DFT results

Ti6Si2P in P-62m
functional: r2SCAN
phonon-limited basal-plane resistivity at 300 K: 60.67 μΩ cm
e-ph resistivity at 300 K (I ∥ c): 14.27 μΩ cm
electron-phonon coupling constant λ: 0.148
electron mean free path λ (300 K): 10.36 nm

B2 CoHf in Pm-3m
functional: PBEsol+SOC
magnetic moment: 0.36 μB per atom

FeIr2Rh in #119, at p = 4 GPa
functional: PBEsol+DMFT
largest persistent d-electron local moment in the paramagnet: 1.788 μ_B
largest instantaneous d-electron local moment: 2.409 μ_B
mass enhancement m*/m: 2.507

In2Ga3AlAs6 in P-4m2
functional: PET-MAD-S 1.6 (machine-learned potential)
E_f: -0.43 eV atom⁻¹

TlYTe2 in #160, keeping the TlBiTe2 lattice
functional: HSE06
remark: without LO-TO splitting
highest optical phonon frequency at Γ: 170 1/cm

WC-type MoN in P-6m2, +2.25% shear strain between [1-100] and [11-20]
functional: PBEsol
remark: without LO-TO splitting
highest optical phonon frequency at Γ: 516 1/cm

AgLaPt in #129, keeping the MgLaPt lattice
functional: r2SCAN
bulk resistivity at room temperature: 18.9 μΩ cm

L12 PtNi3 in #221, biaxially strained by +1% in the (110) plane
functional: LDA
magnetic moment: 0.48 μB per atom
expt.: unstrained PtNi3 (Cu3Au type, Pm-3m): saturation moment per atom 0.415 μB (0 K, ordered state)